Computed values

Zn2VN3 in Cmc21 by r²SCAN → incompressibility 171 GPa
X2-Sc2SiO5 in C2/c by r²SCAN → incompressibility 134 GPa
GaCu5Pd2 in #123 by r²SCAN → incompressibility 166 GPa
ThAgCsS3 in #63 by r²SCAN+rVV10 → incompressibility 35 GPa